Relaxed structures from a DFT study of these cases:
- an As vacancy with added F near the interface of Al2O3 on cation-terminated In0.5Ga0.5As(001)
- an As vacancy near the interface of Al2O3 on cation-terminated In0.5Ga0.5As(001)

They can include metastable forms and reference structures, such as a clean host or a free molecule. Learned potentials proposed many of the starting structures, and made any amorphous part.

A periodic cell (Al58As47FGa28H2In28O98, charge +1, net moment 1 μB), relaxed in HSE06:
262
Lattice="11.849 0 0 0 11.7451 0 0.4268 0.5867 31.418" pbc="T T T"
In 6.506 5.649 0.018
In 0.484 0.122 0.056
Ga 9.084 3.155 0.082
O 7.865 10.603 0.127
Ga 2.655 3.327 0.23
In 11.424 6.625 0.274
In 6.143 0.074 0.462
Ga 2.915 9.187 0.834
Ga 8.969 9.289 0.835
As 4.396 4.751 1.52
As 7.651 1.832 1.659
As 10.26 4.727 1.656
As 7.531 7.479 1.742
As 1.685 1.685 1.822
As 1.545 7.5 1.829
As 10.555 10.797 1.868
As 4.431 10.642 2.004
In 0.058 3.241 3.107
In 5.942 3.294 3.078
Ga 9.039 0.394 3.211
Ga 3.118 6.114 3.17
Ga 8.893 6.097 3.236
In 6.011 8.982 3.274
In 0.094 9.156 3.312
Ga 3.021 0.373 3.388
As 1.703 4.664 4.61
As 7.651 10.564 4.606
As 4.478 1.828 4.714
As 10.329 1.866 4.71
As 7.531 4.658 4.701
As 4.354 7.615 4.728
As 10.316 7.602 4.661
As 1.686 10.593 4.801
In 6.067 0.279 6.103
Ga 3.056 3.263 6.138
In 0.112 6.149 6.082
Ga 8.982 9.11 6.109
In 11.907 0.369 6.179
Ga 8.946 3.259 6.18
In 5.986 6.164 6.172
Ga 3.041 9.111 6.204
As 7.604 1.759 7.633
As 1.666 1.859 7.642
As 10.368 4.719 7.608
As 1.659 7.619 7.617
As 7.623 7.648 7.601
As 4.443 10.596 7.602
As 10.323 10.583 7.606
As 4.394 4.701 7.654
Ga 3.074 0.367 9.005
In 6.037 9.123 9.048
In 11.882 9.068 9.048
Ga 8.978 0.302 9.086
In 6.012 3.232 9.095
Ga 2.992 6.147 9.082
Ga 9.021 6.185 9.061
In 11.942 3.327 9.176
As 1.631 10.637 10.423
As 7.658 4.711 10.515
As 4.469 7.551 10.506
As 7.585 10.589 10.547
As 4.401 1.774 10.558
As 10.366 1.756 10.566
As 10.355 7.627 10.605
As 1.629 4.856 10.711
Ga 3.326 9.371 11.565
In 6.054 0.357 12.027
Ga 3.016 3.25 11.992
Ga 9.016 3.261 12.005
In 6.123 6.16 12.041
Ga 8.923 9.087 11.982
In 11.95 0.286 12.051
In 11.955 6.367 12.341
As 4.55 4.584 13.401
As 4.401 10.516 13.369
As 10.309 10.51 13.421
As 1.654 1.807 13.493
As 7.671 1.811 13.497
As 10.352 4.683 13.59
As 7.652 7.611 13.555
F 1.997 6.901 13.96
Ga 2.973 11.925 14.783
Ga 3.278 5.949 14.93
In 5.98 9.104 14.9
Ga 9.003 12.005 14.899
In 5.974 3.106 15.034
In 11.571 8.827 14.965
In 11.811 3.107 15.081
Ga 8.994 6.104 15.103
As 1.494 10.489 16.13
As 4.572 1.264 16.309
As 2.013 4.329 16.255
As 7.468 10.724 16.299
As 4.461 7.542 16.394
As 7.627 4.501 16.521
As 10.377 1.495 16.561
As 10.38 7.331 16.742
Ga 2.838 9.021 17.515
Ga 8.779 9.058 17.467
Ga 3.186 2.625 17.671
In 6.434 6.427 17.765
Ga 8.876 2.799 18.023
In 0.487 12.08 18.047
In 1.618 5.756 18.249
O 1.502 7.811 18.21
In 6.156 12.055 18.319
O 7.376 8.139 18.379
O 1.647 2.031 18.617
O 7.856 1.478 18.947
O 4.342 3.328 18.951
H 9.639 3.699 19.03
O 3.042 10.052 18.963
O 8.748 10.138 19.1
O 3.349 5.989 19.536
O 4.407 0.73 19.605
Al 0.931 8.374 19.746
Al 7.258 9.277 19.747
O 5.827 10.302 19.697
O 0.806 4.613 19.799
Al 4.619 4.807 19.81
O 6.04 5.86 19.769
O 11.297 9.246 19.842
O 11.657 11.694 19.96
Al 1.199 2.904 20.098
Al 10.141 10.652 20.131
Al 4.096 10.796 20.111
Al 4.437 2.24 20.614
O 11.914 7.075 20.679
Al 8.039 1.484 20.768
O 11.499 2.492 20.816
O 6.319 2.241 20.919
O 2.311 8.344 20.875
O 9.6 0.514 21.105
O 2.646 2.917 21.105
Al 3.142 6.845 21.055
O 7.214 8.206 21.194
Al 0.496 5.521 21.272
Al 6.239 6.706 21.349
O 4.774 4.036 21.391
O 8.606 3.109 21.51
Al 10.908 8.417 21.466
O 9.519 9.647 21.501
Al 11.449 0.824 21.616
O 3.238 10.643 21.769
Al 10.333 3.285 21.941
Al 6.792 3.686 21.942
O 7.378 11.945 21.936
O 2.173 5.662 21.99
O 4.603 6.93 21.973
O 4.354 1.204 22.194
O 10.959 4.937 22.199
O 1.274 0.929 22.377
O 6.969 5.445 22.355
Al 2.179 9.292 22.399
Al 3.104 4.076 22.451
O 9.84 7.425 22.499
Al 8.43 8.596 22.547
O 0.352 9.124 22.5
Al 6.027 1.09 22.646
Al 9.011 11.473 22.804
Al 2.904 12.112 22.812
O 10.891 11.462 23.029
O 11.045 2.351 23.259
O 6.569 2.698 23.381
Al 10.28 6.043 23.485
O 1.621 3.763 23.597
O 2.885 8.1 23.564
O 4.179 4.762 23.708
O 8.532 9.986 23.723
Al 1.061 2.068 23.783
Al 3.809 6.562 23.832
Al 11.857 10.275 23.83
O 8.881 1.165 23.947
O 7.58 7.707 23.867
O 1.842 10.352 24.033
Al 7.28 6.002 24.056
O 8.959 5.196 24.244
O 2.817 1.303 24.35
O 6.211 0.466 24.398
O 11.759 6.373 24.416
Al 7.386 1.768 24.613
Al 1.192 5.121 24.722
O 5.287 6.821 24.74
Al 10.336 1.697 24.906
Al 2.423 8.974 25.042
Al 8.177 8.955 25.136
O 12.113 1.458 25.228
Al 5.059 4.654 25.25
O 2.634 5.966 25.235
O 11.048 9.582 25.226
O 6.815 4.795 25.252
O 6.366 9.563 25.428
O 9.488 7.588 25.555
Al 8.557 4.157 25.719
Al 11.415 7.793 25.694
O 10.261 3.381 25.783
Al 3.705 1.479 25.884
Al 5.412 8.169 25.903
Al 6.099 11.244 25.882
O 4.635 3.041 25.973
O 7.866 2.533 26.066
O 1.265 8.329 26.169
O 3.738 8.769 26.17
O 9.768 0.52 26.288
O 1.05 4.328 26.303
O 4.596 11.838 26.552
O 8.616 9.718 26.712
Al 10.305 10.527 26.699
Al 0.752 1.071 26.841
O 4.537 5.375 26.898
Al 2.63 5.127 27.016
O 11.158 6.594 27.045
O 2.406 1.507 27.122
Al 11.437 3.689 27.092
Al 9.393 6.674 27.058
O 6.598 7.481 27.079
O 12.109 11.198 27.057
O 6.965 12.079 27.226
O 8.738 5.066 27.256
Al 8.481 1.303 27.383
Al 2.614 8.125 27.56
Al 4.858 3.687 27.738
O 11.567 2.094 27.871
O 1.935 6.485 27.964
Al 7.654 8.851 28.047
Al 5.612 6.349 28.116
O 3.107 3.834 28.204
O 10.844 9.472 28.209
Al 12.128 6.234 28.441
O 4.186 7.595 28.362
Al 5.428 12.154 28.365
O 4.918 2.128 28.487
O 8.795 2.696 28.537
O 6.272 4.636 28.462
O 8.883 7.482 28.474
O 6.091 9.714 28.457
Al 12.231 10.438 28.61
Al 8.013 4.244 28.719
O 11.769 4.522 28.68
O 1.979 9.552 28.658
Al 3.088 1.978 28.755
O 9.245 12.084 28.84
O 3.726 11.927 29.141
Al 10.586 1.422 29.232
Al 5.2 8.575 29.416
Al 10.014 8.496 29.458
O 8.466 9.525 29.521
O 6.166 7.114 29.747
O 11.462 7.208 29.68
Al 3.039 10.492 29.739
O 11.773 11.791 29.714
Al 8.072 11.177 29.782
O 6.521 12.053 29.842
O 1.728 2.154 29.918
Al 0.641 3.556 30.016
O 8.307 4.769 30.439
O 10.89 2.704 30.558
O 4.177 9.387 30.565
H 4.138 3.284 30.681
O 1.486 4.665 31.07
O 10.458 8.813 31.185
O 2.149 10.795 31.223

A periodic cell (Al58As47FGa28H2In28O98, charge +1, net moment 1 μB), relaxed in HSE06:
262
Lattice="11.849 0 0 0 11.7451 0 0.4268 0.5867 31.418" pbc="T T T"
In 6.509 5.645 0.019
In 0.486 0.122 0.057
Ga 9.088 3.152 0.083
O 7.866 10.601 0.13
Ga 2.658 3.323 0.228
In 11.428 6.621 0.274
In 6.143 0.072 0.463
Ga 2.917 9.185 0.835
Ga 8.97 9.286 0.834
As 4.398 4.746 1.518
As 7.652 1.828 1.658
As 10.263 4.724 1.657
As 7.534 7.475 1.741
As 1.688 1.682 1.821
As 1.547 7.495 1.826
As 10.557 10.793 1.867
As 4.434 10.639 2.005
In 0.058 3.234 3.105
In 5.942 3.287 3.075
Ga 9.038 0.388 3.208
Ga 3.118 6.107 3.165
Ga 8.893 6.091 3.234
In 6.013 8.976 3.271
In 0.093 9.148 3.307
Ga 3.022 0.369 3.386
As 1.704 4.657 4.607
As 7.65 10.558 4.605
As 4.48 1.822 4.712
As 10.328 1.859 4.706
As 7.533 4.649 4.695
As 4.352 7.608 4.721
As 10.315 7.596 4.658
As 1.687 10.584 4.794
In 6.065 0.271 6.103
Ga 3.056 3.255 6.133
In 0.108 6.138 6.076
Ga 8.979 9.102 6.106
In 11.903 0.354 6.167
Ga 8.943 3.248 6.176
In 5.982 6.153 6.159
Ga 3.044 9.107 6.198
As 7.603 1.749 7.631
As 1.668 1.837 7.626
As 4.399 4.69 7.648
As 10.363 4.71 7.603
As 1.657 7.614 7.605
As 7.607 7.641 7.587
As 4.443 10.585 7.603
As 10.32 10.576 7.603
Ga 3.07 0.352 9.006
Ga 8.992 6.174 9.036
In 11.891 9.069 9.04
Ga 8.977 0.293 9.086
In 6.011 3.219 9.097
In 11.937 3.292 9.149
Ga 3.009 6.16 9.058
In 6.036 9.115 9.054
As 1.627 10.632 10.432
As 7.654 4.701 10.513
As 4.464 7.548 10.514
As 10.361 1.747 10.567
As 4.405 1.752 10.556
As 10.31 7.636 10.557
As 7.589 10.579 10.552
As 1.674 4.801 10.657
Ga 3.315 9.364 11.583
In 6.052 0.339 12.036
Ga 3.043 3.225 12.007
Ga 8.995 3.238 12.011
In 6.109 6.135 12.044
Ga 8.912 9.08 12.005
In 11.944 0.282 12.059
In 11.806 6.17 12.112
As 4.519 4.602 13.418
As 4.4 10.504 13.384
As 10.296 10.519 13.433
As 1.647 1.808 13.494
As 7.644 1.816 13.507
F 0.63 7.705 13.478
As 10.322 4.65 13.607
As 7.627 7.608 13.556
Ga 3.161 6.089 14.828
Ga 2.989 11.948 14.781
In 5.97 9.098 14.938
Ga 8.991 12.019 14.898
In 5.96 3.143 15.047
In 11.84 3.125 15.115
Ga 8.99 6.134 15.099
In 11.565 8.945 15.059
As 2.055 4.357 16.226
As 1.55 10.518 16.173
As 4.583 1.281 16.312
As 7.472 10.729 16.308
As 4.469 7.518 16.413
As 7.643 4.514 16.523
As 10.381 1.499 16.559
As 10.388 7.354 16.736
Ga 2.879 9.01 17.541
Ga 8.786 9.067 17.483
Ga 3.189 2.636 17.674
In 6.457 6.436 17.785
Ga 8.888 2.804 18.025
In 0.492 0.35 18.059
In 1.637 5.757 18.237
O 1.514 7.816 18.215
In 6.165 12.061 18.327
O 7.4 8.146 18.407
O 1.652 2.043 18.623
O 7.864 1.488 18.953
O 4.349 3.334 18.957
H 9.649 3.707 19.031
O 3.066 10.047 18.985
O 8.759 10.157 19.109
O 3.361 5.996 19.54
O 4.415 0.736 19.609
Al 0.935 8.375 19.749
O 5.844 10.316 19.714
O 0.817 4.625 19.798
Al 4.629 4.813 19.814
O 6.055 5.86 19.784
Al 7.274 9.291 19.766
O 11.304 9.255 19.848
O 11.666 11.704 19.97
Al 1.206 2.916 20.102
Al 10.152 10.663 20.14
Al 4.113 10.803 20.127
Al 4.442 2.246 20.618
O 11.913 7.082 20.683
Al 8.046 1.492 20.774
O 11.507 2.503 20.82
O 6.325 2.245 20.925
O 2.312 8.345 20.883
O 9.608 0.524 21.114
O 2.653 2.924 21.11
Al 3.148 6.85 21.058
O 7.219 8.214 21.21
Al 0.501 5.528 21.271
O 4.782 4.041 21.396
Al 6.246 6.713 21.36
O 8.612 3.118 21.515
Al 10.913 8.424 21.472
O 9.523 9.654 21.507
Al 11.456 0.835 21.627
O 3.248 10.645 21.781
Al 10.339 3.292 21.944
Al 6.794 3.693 21.947
O 7.386 11.951 21.941
O 2.178 5.667 21.993
O 4.608 6.936 21.98
O 4.359 1.208 22.197
O 10.966 4.943 22.203
O 1.282 0.935 22.384
O 6.975 5.451 22.365
Al 2.184 9.295 22.405
Al 3.109 4.082 22.455
O 9.846 7.432 22.507
O 0.357 9.13 22.507
Al 6.033 1.097 22.648
Al 8.436 8.602 22.557
Al 9.017 11.479 22.81
Al 2.911 12.116 22.819
O 10.896 11.469 23.038
O 11.052 2.353 23.26
O 6.574 2.705 23.386
Al 10.287 6.048 23.489
O 1.627 3.768 23.602
O 2.89 8.105 23.571
O 4.185 4.767 23.713
O 8.538 9.993 23.731
Al 1.07 2.074 23.789
Al 3.815 6.567 23.836
Al 11.863 10.28 23.836
O 7.586 7.712 23.877
O 8.886 1.171 23.953
O 1.847 10.357 24.04
Al 7.289 6.007 24.064
O 8.968 5.201 24.25
O 6.216 0.471 24.401
O 2.825 1.308 24.355
O 11.766 6.377 24.421
Al 7.389 1.773 24.618
Al 1.198 5.126 24.727
O 5.292 6.825 24.747
Al 10.342 1.699 24.908
Al 2.429 8.979 25.047
Al 8.182 8.959 25.144
O 12.119 1.463 25.232
O 2.64 5.97 25.241
O 11.054 9.585 25.232
Al 5.066 4.66 25.253
O 6.822 4.8 25.259
O 6.371 9.567 25.434
O 9.495 7.593 25.562
Al 8.564 4.159 25.723
Al 11.42 7.797 25.699
O 10.267 3.383 25.786
Al 3.712 1.484 25.888
Al 5.418 8.173 25.908
Al 6.104 11.248 25.884
O 4.642 3.046 25.977
O 7.87 2.537 26.071
O 1.271 8.332 26.175
O 3.743 8.773 26.176
O 9.774 0.523 26.291
O 1.056 4.331 26.307
O 4.602 11.842 26.557
O 8.621 9.722 26.72
Al 10.311 10.53 26.703
Al 0.758 1.073 26.845
O 4.543 5.378 26.902
Al 2.636 5.13 27.02
O 11.164 6.595 27.048
O 2.412 1.511 27.125
Al 11.443 3.691 27.094
Al 9.4 6.676 27.063
O 6.604 7.485 27.084
O 12.114 11.201 27.061
O 6.97 12.082 27.229
O 8.745 5.067 27.26
Al 8.486 1.304 27.385
Al 2.62 8.127 27.564
Al 4.864 3.69 27.741
O 11.573 2.096 27.874
O 1.941 6.487 27.969
Al 5.619 6.351 28.119
Al 7.66 8.852 28.052
O 3.113 3.837 28.208
O 10.851 9.473 28.212
Al 12.134 6.234 28.443
O 4.193 7.597 28.365
Al 5.433 12.158 28.366
O 4.923 2.131 28.49
O 8.804 2.696 28.541
O 6.279 4.637 28.466
O 8.889 7.482 28.478
O 6.099 9.716 28.464
Al 12.236 10.439 28.613
Al 8.02 4.244 28.721
O 11.774 4.523 28.683
O 1.985 9.555 28.661
Al 3.093 1.981 28.759
O 9.249 12.084 28.842
O 3.732 11.93 29.145
Al 10.588 1.424 29.232
Al 5.206 8.576 29.42
Al 10.021 8.496 29.461
O 8.473 9.525 29.526
O 11.468 7.208 29.682
Al 3.045 10.494 29.742
O 11.776 11.793 29.716
O 6.171 7.114 29.751
Al 8.075 11.177 29.783
O 6.525 12.056 29.844
O 1.733 2.155 29.921
Al 0.645 3.556 30.018
O 8.311 4.768 30.442
O 10.894 2.704 30.562
O 4.182 9.389 30.568
H 4.142 3.277 30.683
O 1.489 4.664 31.072
O 10.463 8.81 31.189
O 2.153 10.795 31.225

A periodic cell (Al58As47FGa28H2In28O98), relaxed in HSE06:
262
Lattice="11.849 0 0 0 11.7451 0 0.4268 0.5867 31.418" pbc="T T T"
In 6.515 5.661 0.032
In 0.515 0.114 0.087
Ga 9.088 3.145 0.074
O 7.882 10.603 0.131
Ga 2.677 3.327 0.248
In 11.421 6.639 0.283
In 6.156 0.074 0.467
Ga 2.946 9.185 0.854
Ga 8.982 9.293 0.853
As 4.408 4.762 1.537
As 7.662 1.835 1.667
As 10.27 4.725 1.656
As 1.702 1.695 1.846
As 1.559 7.506 1.838
As 7.545 7.487 1.764
As 10.572 10.799 1.885
As 4.452 10.65 2.023
In 0.073 3.258 3.13
In 5.96 3.306 3.098
Ga 9.056 0.405 3.231
Ga 3.128 6.123 3.199
Ga 8.915 6.102 3.255
In 6.032 8.996 3.306
In 0.123 9.167 3.336
Ga 3.041 0.382 3.414
As 1.711 4.68 4.641
As 7.67 10.581 4.632
As 4.493 1.845 4.734
As 10.344 1.882 4.73
As 7.547 4.673 4.721
As 10.348 7.607 4.674
As 4.367 7.631 4.752
As 1.703 10.611 4.832
In 6.08 0.3 6.135
In 0.134 6.172 6.138
Ga 9.019 9.121 6.124
In 11.929 0.398 6.219
Ga 3.067 3.275 6.172
Ga 8.965 3.279 6.211
In 6.006 6.186 6.206
Ga 3.058 9.129 6.247
As 7.667 7.666 7.608
As 4.455 10.629 7.635
As 10.349 10.597 7.625
As 7.62 1.781 7.659
As 1.677 1.891 7.689
As 4.399 4.726 7.675
As 10.379 4.735 7.654
As 1.686 7.64 7.669
In 6.092 9.158 9.042
Ga 9.01 0.325 9.107
Ga 3.062 0.376 9.067
In 6.024 3.267 9.115
Ga 9.039 6.215 9.116
In 11.916 9.113 9.105
In 11.973 3.382 9.248
Ga 3.034 6.175 9.156
As 4.558 7.614 10.474
As 1.681 10.642 10.491
As 4.398 1.832 10.579
As 10.388 1.77 10.596
As 7.647 4.736 10.565
As 10.395 7.64 10.643
As 7.618 10.619 10.565
As 1.602 4.957 10.798
Ga 3.214 9.193 11.736
In 6.048 0.38 12.013
Ga 2.969 3.291 12.006
Ga 9.019 3.269 12.024
Ga 8.975 9.125 12.002
In 11.935 0.256 12.088
In 6.104 6.219 12.077
In 11.996 6.584 12.528
F 2.248 8.017 12.777
As 4.44 10.55 13.336
As 1.666 1.808 13.497
As 7.656 1.82 13.492
As 4.454 4.675 13.46
As 10.388 4.685 13.544
As 10.344 10.471 13.527
As 7.717 7.608 13.589
In 11.802 8.573 14.729
In 6.019 9.144 14.838
Ga 3.019 11.936 14.765
Ga 9.008 12.02 14.901
In 5.953 3.135 15.003
In 11.907 3.198 15.059
Ga 9.011 6 15.107
Ga 3.333 5.826 15.248
As 1.466 10.513 16.043
As 4.474 1.412 16.325
As 7.457 10.747 16.31
As 4.529 7.611 16.391
As 10.37 1.588 16.497
As 7.592 4.496 16.535
As 1.71 4.641 16.557
As 10.356 7.403 16.697
Ga 2.82 9.035 17.369
Ga 8.747 9.082 17.502
Ga 3.064 2.825 17.663
In 6.426 6.414 17.815
In 0.414 0.403 17.952
Ga 8.857 2.798 18.016
O 1.526 7.946 18.175
In 6.083 0.367 18.278
In 0.403 6.191 18.327
O 7.355 8.144 18.389
O 1.605 2.04 18.59
O 7.84 1.467 18.93
O 4.336 3.297 18.95
H 9.611 3.706 19.029
O 2.787 10.022 19.046
O 8.742 10.131 19.121
O 3.397 5.992 19.508
O 4.346 0.681 19.592
Al 1.364 8.96 19.586
O 0.717 4.585 19.748
O 5.718 10.227 19.664
Al 4.589 4.801 19.796
O 6.08 5.794 19.794
Al 7.211 9.274 19.759
O 11.519 9.306 19.843
O 11.643 11.734 19.895
Al 1.156 2.915 20.063
Al 10.194 10.603 20.117
Al 4.03 10.768 20.12
O 11.799 6.923 20.468
Al 4.394 2.218 20.585
Al 8.028 1.45 20.75
O 11.479 2.465 20.829
O 6.292 2.184 20.901
O 2.296 8.301 20.934
Al 3.117 6.785 20.984
O 9.591 0.456 21.101
O 2.611 2.91 21.08
Al 0.477 5.473 21.238
O 7.206 8.184 21.192
Al 11.027 8.311 21.337
O 4.768 3.993 21.381
Al 6.215 6.684 21.359
O 9.609 9.499 21.397
O 8.59 3.067 21.5
Al 11.449 0.795 21.587
O 3.192 10.607 21.772
Al 6.734 3.662 21.911
O 7.371 11.913 21.927
Al 10.316 3.252 21.952
O 2.138 5.635 21.973
O 4.568 6.904 21.977
O 4.329 1.166 22.173
O 10.978 4.881 22.228
O 1.262 0.907 22.375
Al 3.086 4.061 22.432
O 6.953 5.414 22.355
O 9.916 7.362 22.467
Al 8.516 8.525 22.488
O 0.365 9.016 22.518
Al 2.179 9.229 22.453
Al 6.009 1.067 22.617
Al 9.012 11.472 22.799
Al 2.884 12.087 22.814
O 10.898 11.408 22.985
O 11.027 2.324 23.279
O 6.553 2.67 23.356
Al 10.306 6.004 23.486
O 1.626 3.729 23.603
O 2.905 8.083 23.617
O 4.174 4.743 23.69
O 8.58 9.939 23.651
Al 1.041 2.046 23.777
Al 3.827 6.546 23.793
O 7.623 7.669 23.83
Al 11.833 10.201 23.798
O 8.883 1.13 23.954
Al 7.307 5.967 24.038
O 1.818 10.312 24.044
O 8.974 5.161 24.245
O 2.814 1.266 24.353
O 11.771 6.34 24.441
O 6.209 12.187 24.383
Al 7.377 1.751 24.587
Al 1.205 5.09 24.723
O 5.291 6.8 24.733
Al 10.329 1.687 24.926
Al 8.198 8.931 25.088
Al 2.422 8.96 25.078
O 12.109 1.445 25.235
Al 5.05 4.666 25.242
O 6.813 4.78 25.245
O 2.647 5.93 25.24
O 11.05 9.553 25.228
O 6.378 9.542 25.394
O 9.495 7.563 25.551
Al 8.551 4.14 25.728
Al 11.42 7.76 25.699
O 10.258 3.363 25.814
Al 3.714 1.467 25.876
Al 5.417 8.154 25.885
Al 6.112 11.224 25.873
O 7.867 2.509 26.038
O 4.629 3.041 25.967
O 1.265 8.308 26.2
O 3.746 8.751 26.2
O 9.773 0.506 26.3
O 1.053 4.303 26.31
O 4.611 11.826 26.544
O 8.617 9.704 26.676
Al 10.311 10.508 26.688
Al 0.764 1.049 26.836
O 4.537 5.371 26.903
Al 2.631 5.109 27.014
O 2.416 1.489 27.119
Al 11.447 3.667 27.106
O 11.152 6.574 27.059
Al 9.388 6.663 27.059
O 6.581 7.478 27.084
O 12.122 11.177 27.059
O 6.979 12.056 27.225
O 8.713 5.067 27.258
Al 8.481 1.307 27.39
Al 2.622 8.098 27.586
Al 4.858 3.679 27.735
O 11.581 2.067 27.881
O 1.935 6.46 27.976
Al 7.647 8.857 28.023
Al 5.601 6.348 28.13
O 3.109 3.816 28.206
O 10.842 9.464 28.205
O 4.179 7.574 28.405
O 6.076 9.716 28.433
Al 5.44 12.133 28.359
O 4.926 2.112 28.476
O 8.708 2.701 28.525
O 6.248 4.643 28.486
Al 12.126 6.217 28.454
O 8.877 7.486 28.466
Al 0.396 10.406 28.605
Al 7.985 4.254 28.727
O 11.775 4.503 28.693
O 1.99 9.53 28.679
Al 3.097 1.961 28.752
O 9.27 12.103 28.861
O 3.735 11.912 29.137
Al 10.658 1.361 29.257
Al 5.211 8.577 29.42
Al 10.004 8.495 29.453
O 8.461 9.537 29.494
O 11.46 7.204 29.685
O 11.814 11.748 29.732
O 6.188 7.126 29.754
Al 3.051 10.483 29.754
Al 8.091 11.188 29.787
O 6.529 12.043 29.845
O 1.738 2.131 29.921
Al 0.658 3.54 30.026
O 8.312 4.778 30.445
O 10.903 2.679 30.556
O 4.202 9.391 30.579
H 4.153 3.274 30.697
O 1.504 4.647 31.075
O 10.449 8.818 31.178
O 2.178 10.794 31.245
